Computed values

According to PBEsol, cesium fluoroborate (CsBF4) (Pnma) has a formation energy of -3.1 eV/atom. In experiments on CsBF4 (Pnma), the formation enthalpy is -1887.8 kJ/mol (298 K).
According to PET-OMat-S (machine-learned potential), ScPtNiSn (F-43m) has a formation energy of -0.7 eV/atom.
At the PBEsol+D3(BJ) level, In2GaP2As (Cm) (remark: doubtful: it includes the strain energy of another functional's geometry) shows a formation energy of -0.2 eV/atom.
According to r²SCAN, ordered Ga0.25Al0.75As0.5Sb0.5 (Pm) has a formation energy of -0.4 eV/atom.
At the r²SCAN level, Ce3UB3C5 (Pmm2) shows a formation energy of -0.4 eV/atom.
According to LDA, VSeSH (Pm) (remark: doubtful: it includes the strain energy of another functional's geometry) has a formation energy of -0.8 eV/atom.
According to PBEsol+D3, CsLiPbSe2 (C2/m) (remark: doubtful: it includes the strain energy of another functional's geometry) has a formation energy of -0.9 eV/atom.
According to HSE06, Mn2CoZn (P4mm) (remark: doubtful: it includes the strain energy of another functional's geometry) has a formation energy of 0.5 eV/atom.
According to r²SCAN, ordered Si0.5Ge0.3Sn0.2 (Cm) has a formation energy of 0.1 eV/atom.
According to LDA, ordered CdS0.2Te0.6Se0.2 (Pm) (remark: doubtful: it includes the strain energy of another functional's geometry) has a formation energy of -0.4 eV/atom.
According to HSE06, FrK2Ag2AuBi2 (C2/m) has a formation energy of -0.4 eV/atom.
At the MACE-MPA-0 (machine-learned potential) level, HgAlSCl (P3m1) shows a formation energy of -1.0 eV/atom.
At the PET-OMAD-S (machine-learned potential) level, Ti3Ag (P4/nmm) shows a formation energy of 0.0 eV/atom.
According to r²SCAN+SOC, Ta5Mo4Pt (P4/mmm) (remark: doubtful: it includes the strain energy of another functional's geometry) has a formation energy of -0.3 eV/atom.
At the r²SCAN level, ordered Sc0.6Ga0.2Al0.2N (Imm2) shows a formation energy of -1.5 eV/atom.
At the LDA level, a freestanding sheet of TiMn2S6 (C2/m) (layer count 1) (remark: doubtful: it includes the strain energy of another functional's geometry) shows a formation energy of -0.8 eV/atom.